Simulation summary

We ran GGA-PBEsol on CsCl-type AgZn and found that its lowest principal resistivity ρ_min at room temperature (phonon scattering only) is 5.27 μΩ·cm, its maximum-to-minimum directional resistivity ratio is 1.00, its phonon-limited electrical resistivity at 77 K from the Ziman formula is 1.12 μΩ·cm, its phonon-limited TCR at room temperature is 0.344 % per K, its τ_Drude(300 K) is 10.2 fs and its plasma frequency (PBEsol) is 9.54 eV. When zirconium cobalt boride (ZrCo₂B₂) [I4/mmm] is calculated with GGA-PBEsol, the lowest principal resistivity ρ_min at room temperature (phonon scattering only) is 4.88 μΩ·cm, the maximum-to-minimum directional resistivity ratio is 2.38 and the resistivity of a square wire of width 8 nm at room temperature is 10.8 μΩ·cm. When Ca₂Pd₃Al intermetallic [R3̄m] is calculated with r²SCAN, the lowest principal resistivity ρ_min at room temperature (phonon scattering only) is 9.81 μΩ·cm, the maximum-to-minimum directional resistivity ratio is 1.97, the phonon-limited resistivity at 77 K from the Ziman formula (r2SCAN) is 2.36 μΩ·cm, the temperature coefficient of the phonon-limited resistivity at room temperature in r2SCAN is 0.363 % per K, the Drude relaxation time at room temperature (r2SCAN) is 16.7 fs and the ħω_p (r²SCAN) is 4.47 eV. When CaRhGeH [P4/nmm] is calculated with GGA-PBEsol, the lowest principal resistivity ρ_min at room temperature (phonon scattering only) is 16.36 μΩ·cm, the maximum-to-minimum directional resistivity ratio is 2.21, the phonon-limited electrical resistivity at 77 K from the Ziman formula is 2.99 μΩ·cm, the phonon-limited TCR at room temperature is 0.38 % per K, the τ_Drude(300 K) is 23.5 fs and the plasma frequency (PBEsol) is 3.22 eV. When Pt₃HgGa₂ intermetallic [P6/mmm] is calculated with r²SCAN, the lowest principal resistivity ρ_min at room temperature (phonon scattering only) is 5.76 μΩ·cm, the maximum-to-minimum directional resistivity ratio is 4.37, the phonon-limited resistivity at 77 K from the Ziman formula (r2SCAN) is 2.46 μΩ·cm, the temperature coefficient of the phonon-limited resistivity at room temperature in r2SCAN is 0.35 % per K, the Drude relaxation time at room temperature (r2SCAN) is 12.0 fs and the ħω_p (r²SCAN) is 5.87 eV. We ran GGA-PBEsol on PbNbSe2 [P-6m2] and found that its lowest principal resistivity ρ_min at room temperature (phonon scattering only) is 27.08 μΩ·cm, its maximum-to-minimum directional resistivity ratio is 3.61, its phonon-limited electrical resistivity at 77 K from the Ziman formula is 6.83 μΩ·cm, its phonon-limited TCR at room temperature is 0.354 % per K, its τ_Drude(300 K) is 8.1 fs and its plasma frequency (PBEsol) is 4.13 eV. We ran GGA-PBEsol on Nb2BeBP [P-6m2] and found that its lowest principal resistivity ρ_min at room temperature (phonon scattering only) is 21.66 μΩ·cm, its maximum-to-minimum directional resistivity ratio is 1.54, its phonon-limited electrical resistivity at 77 K from the Ziman formula is 2.04 μΩ·cm, its phonon-limited TCR at room temperature is 0.45 % per K, its τ_Drude(300 K) is 31.5 fs and its plasma frequency (PBEsol) is 2.35 eV. We ran GGA-PBEsol on cesium ruthenium iridium arsenide (CsRuIrAs₂) [I4̄m2] and found that its lowest principal resistivity ρ_min at room temperature (phonon scattering only) is 17.19 μΩ·cm, its maximum-to-minimum directional resistivity ratio is 26.10, its phonon-limited electrical resistivity at 77 K from the Ziman formula is 4.40 μΩ·cm, its phonon-limited TCR at room temperature is 0.36 % per K, its τ_Drude(300 K) is 27.0 fs and its plasma frequency (PBEsol) is 2.68 eV.